First-principles data

1. NiPt₆Co₂Fe₃ (Amm2, no. 38), under 3 GPa: r²SCAN density of electronic states g(E) within roughly 0.4 eV on either side of the Fermi level 0.683 states/eV per atom, DOS spin polarization near E_F -54.04 %, largest local magnetic moment (spin contribution) 3.271 μB
2. Ca3YPt4 (I4/mmm), -1.5% uniaxial strain along [001]: HSE06 density of electronic states g(E) within roughly 0.2 eV on either side of the Fermi level 0.273 states/eV per atom, strain energy per atom 1.150 meV atom⁻¹, applied uniaxial stress (σ > 0 for tension) -1.154 GPa
3. ReK₂F₆ (P3̄m1, no. 164): LDA largest local magnetic moment (spin contribution) 2.415 μB
4. Pd4NiAuIn6 (I4/mmm): r²SCAN bulk modulus B_0 123 GPa
5. AgPdB₂F₈ (P3̄m1, no. 164): GGA-PBEsol volume 14.2 A^3/atom
6. CoNi2Sn (P4/mmm): vdW-DF-C09 magnetic moment 0.27 μB/atom
7. BiInKCs (R3m, no. 160): LDA electron effective mass m* 0.42 m0
8. HfSrSb₂O₈ (P3̄, no. 147), at the lattice parameters of SrHfP₂O₈: HSE06 strong optical absorption onset E_onset at 10 μm⁻¹ 4.914 eV, reflectance R at λ = 589 nm 11.14 %, refractive index n (λ = 589 nm) 2.002, extinction coefficient k at 589 nm 0.000, refractive index n (λ = 193 nm) 2.151, extinction coefficient k at 193 nm 0.729
9. Sn₂Au₃Co₃ (Pm, no. 6), +1% uniaxial strain parallel to [010]: HSE06 calculated electronic band gap 0.00 eV
10. C₂H₄O₂SSe (Pc, no. 7), under 1.5 GPa: r2SCAN+D3(BJ) longest O–neighbour distance in the first coordination sphere 1.448 angstrom, dilatation ΔV/V -7.303 %
11. La₂GeBr₂ (P3̄m1, no. 164), at the lattice parameters of La₂SiBr₂: HSE06+D3(BJ) calculated minimum direct band gap 0.721 eV
12. GaIn₃PAs₃ (P3m1, no. 156), biaxially strained by +1.5% in the (0001) plane: rMS-RPBEl strain energy per atom 4.619 meV atom⁻¹, mean biaxial stress (tension positive) 1.743 GPa
13. Ba₂Zn₂GeSn (P6̄m2, no. 187), uniaxially strained by +3% along [0001], zero transverse strain: r²SCAN density of electronic states g(E) within roughly 0.2 eV on either side of the Fermi level 0.253 states/eV per atom, applied uniaxial stress (σ > 0 for tension) 1.869 GPa
14. B₅N₃As₂ (Cm, no. 8), biaxially strained by +1% in the (001) plane: MACE-MPA-0 (machine-learned potential) (remark: doubtful: it relaxed to a cell whose proportions differ from the given one's by over 8%) volume 8.9 A^3/atom
15. PtNi₂IrSc₂ (C2/c, no. 15): HSE06 (remark: doubtful: it includes the strain energy of another functional's geometry) E_f -0.77 eV atom⁻¹
16. LaFe7O12 (Im-3): r²SCAN (remark: doubtful: it includes the strain energy of another functional's geometry) E_f -1.69 eV atom⁻¹